First-principles data

DFT-PBEsol run on orthorhombic Be2O7Si2Sr (Pmn2_1, No. 31) finished: ρ = 3.56 g/cm³
r2SCAN+rVV10 run on tetragonal Au4CsInS4 (P-42_1c, No. 114) finished: atomic volume = 28.2 Å^3/atom
r2SCAN, with faces that a learned potential relaxed and DFT didn't run on orthorhombic CN3NaSi (Pca2_1, No. 29) finished: formation energy of a 5 nm nanoparticle from MLIP-relaxed slabs (no DFT relaxation) = -0.635 eV atom⁻¹
VASP (PBEsol with hybrid band edges) run on 4H-SiC co-doped with Al (10^20.5 cm⁻³) and Ge (10^19.8 cm⁻³) and grown at 2075 °C with an anion share of 0.9 (remark: in holes, at the solubility limit) finished: log10 of the doping limit in cm⁻³ = 17.83
PBEsol's bands and phonons, by Fröhlich's formula run on 4H-SiC (P63mc) finished: Fröhlich polaron coupling constant (electron or hole, whichever is larger) = 0.5
VASP (PBEsol with hybrid band edges) run on MoSe2–40% WSe2 solid solution with 10^18 cm⁻³ Nb doping, grown at 900 °C (anion share 0.65) finished: log10 of the p-type carrier density in 1/cm³ = 17.35, E_A − E_V = 0.144 eV, common logarithm of the solubility per cubic centimeter = 20.61, supersaturation (μ − μ_sat) = -1.19 eV
DD-r2SCANH run on monoclinic lithium titanyl phosphate (LiTiO(PO4)) (P2_1/c, No. 14) finished: calculated VBM–CBM gap = 6.11 eV
DFT-r2SCAN run on ErNiSi3 (Cmmm) finished: ρ = 6.47 g/cm³, formation energy ΔE_cp relative to the most competing phases = -16 meV atom⁻¹, N(E_F) = 0.22 per eV per atom
Our DFT code (PBEsol) run on Si with 1 C, 1 N and 2 H added and 1 host atom(s) removed (charge state −1, configuration 735750) finished: E − E_start = -1.41 eV
DFT-r2SCAN run on orthorhombic PPd4PtSn (Pmm2, No. 25) finished: magnetic moment = 0.00 μ_B/atom
DFT-r2SCAN run on W3B2 (Cmmm) finished: atomic volume = 11.5 Å^3/atom
DFT-r2SCAN run on rhombohedral As2Be2Ca3S2 (R-3m, No. 166) finished: E_f = -1.51 eV atom⁻¹